First-principles data

PtPdSi2 in Pmn2_1, (100) face, d_slab = 5.3 Å by DFT (PBEsol) => work function 4.78 eV
CdZn5Te2SSe3 in Cm by Stillinger-Weber (force field) => volume 25.0 Å³ per atom
ordered CdS0.25Se0.75 in P3m1, V_Cd[0] (site 3 of 4), supercell size: 32 atoms by r2SCAN meta-GGA => mean outward shift of the defect site's first shell of neighbours -0.165 Å, largest shift of a host atom 0.260 Å
lithium metatitanate in Immm, Ti_Li[0], pure-element reservoirs, 30-atom supercell by PET-OMat-S (machine-learned potential) => formation energy -0.26 eV
ordered ZnS0.75Se0.25 in Amm2 by DFT (PBE) => lattice constant a 3.900 Å, lattice constant b 7.803 Å, lattice constant c 11.03 Å, density 4.320 g/cm³, mean distance to the nearest neighbour 2.371 Å, mean distance from Zn to its 4 nearest neighbours 2.389 Å
ordered AlAs0.5Sb0.5 in P3m1, (11-20) face, d_slab = 4.2 Å by HSE06@PBE => computed band gap 2.33 eV
ordered Mg0.75Zn0.25O in P2_1/m, N_O (next to 3 Mg and 3 Zn), 1 of 16 replaced by DFT (PBE) (remark: doubtful) => net spin moment of the cell 1 μB
ordered Sn0.5Ge0.5Se in Pmc2_1, sheet, 1-layer-thick film by HSE06@PBE (remark: doubtful) => ionization energy 4.98 eV
KFeTe2 in C2/c, Co substituting for Fe, under +3% of biaxial strain in the (010) plane, 1 in 8 by r2SCAN meta-GGA (remark: doubtful: the moment doesn't fit the electron count, so bands are partly filled on this k-mesh) => net spin moment of the cell 1.698 μB, largest spin moment on one atom 3.331 μB
ordered NbAs0.5P0.5 in Imm2, (010) face, d_slab = 3.4 Å by DFT (PBE) (remark: doubtful: it includes the strain energy of another functional's geometry) => surface energy 1.84 J/m²
α-tin, (111) face, 15.1-Å-thick slab passivated with hydrogen by DFT (PBEsol) => distance between the film's outermost nuclei other than H 12.13 Å, shortest distance between two atoms other than H 2.813 Å
ordered In0.5Ga0.5Sb in P3m1, (11-20) face, d_slab = 8.9 Å by HSE06 hybrid DFT => electron affinity 3.63 eV
ScNbInC in P6_3mc, (10-10) face, d_slab = 14.1 Å by r2SCAN meta-GGA => density of states within about 0.2 eV of the Fermi level 0.527 states/eV per atom
Si7P in Amm2, middle pair by DFT (PBEsol) => interaction energy of the pair (negative for attraction) 0.097 eV
ordered Sc0.6Ga0.4N in C2/m, (100) face, d_slab = 13.5 Å by DFT (PBEsol) => surface energy 2.71 J/m²
polar orthorhombic zirconium dioxide, (100) face, d_slab = 10.6 Å by r2SCAN meta-GGA (remark: doubtful: it includes the strain energy of another functional's geometry) => surface energy 1.49 J/m²; vs experiment: ZrO2 (monoclinic, P21/c): mean surface energy = 3.4 J/m² (surface enthalpy, anhydrous surface, averaged over facets, calorimetry on nanoparticles)
CdMgZnO3 in Cm by DFT (PBE) => density 5.045 g/cm³, mean distance to the nearest neighbour 2.029 Å, lattice constant a 12.49 Å, lattice constant b 3.392 Å, lattice constant c 8.002 Å, β of the conventional cell 103.8 °
GaBP2 in R3m, neutral B vacancy, under +1.6% of biaxial strain in the (0001) plane ({111} on the underlying cubic axes), 28-atom cell, from the pure elements by DFT-LDA (remark: doubtful: it includes the strain energy of another functional's geometry) => formation energy 1.73 eV
face-centered cubic palladium, (110) face, d_slab = 11.0 Å by DFT (PBEsol) => density of states within about 0.2 eV of the Fermi level 2.204 states/eV per atom
r-boron nitride, sheet, layer count 2 by DFT-LDA (remark: doubtful) => electron affinity 1.68 eV; vs experiment: BN (cubic, F-43m): electron affinity = -0.3 eV
NiCu in Pm-3m, Ge_Cu, dopant: Ge, 6.25% by DFT (PBE) => density of states within about 0.4 eV of the Fermi level 0.816 states/eV per atom
Ga4Al2P5Sb in P1, Sb_Ga[0] (site 2 of 4), pure-element reservoirs, 24-atom supercell by PET-OMat-S (machine-learned potential) => formation energy 2.54 eV
beta-indium monoselenide, In_Se[0], Se-rich case, periodic cell with 32 atoms by MACE-MPA-0+D3(BJ) (machine-learned potential) => formation energy 3.15 eV
Ba2TeS5 in Cmm2 by PBEsol0 => computed band gap 2.54 eV